[DFT (PBEsol)] half-Heusler SnPtTi in No. 216: formation energy = -0.9 eV/atom
[HSE06+D3(BJ)] Ga2ZnGeO6 in No. 164 (remark: doubtful: it includes the strain energy of another functional's geometry): formation energy = -1.7 eV/atom
[optB88-vdW] Sc4Sb3Se in No. 221: formation energy = -1.2 eV/atom
[PET-OMat-S (machine-learned potential)] Pb2MgSSe2 in No. 156: formation energy = -0.8 eV/atom
[PET-OMat-S (machine-learned potential)] Au6PdCd in No. 139: formation energy = -0.1 eV/atom
[DFT (PBEsol)] ZnPbCdMgSe4 in No. 82: formation energy = -0.6 eV/atom
[PET-OMat-S (machine-learned potential)] Rh9NbTa2 in No. 164: formation energy = -0.6 eV/atom
[r²SCAN+D3(BJ)-ATM] MoZr3C2N2 in No. 187: formation energy = -1.2 eV/atom
[MACE-MPA-0 (machine-learned potential)] Hf2VPt in Fm-3m: formation energy = -0.5 eV/atom
[PET-OMat-S (machine-learned potential)] SnFeMnV in No. 216: formation energy = 0.0 eV/atom
[DFT (PBEsol)] CrB3 in No. 166: formation energy = -0.3 eV/atom
[r²SCAN+D3(BJ)] ZrY2N3 in No. 164: formation energy = -2.1 eV/atom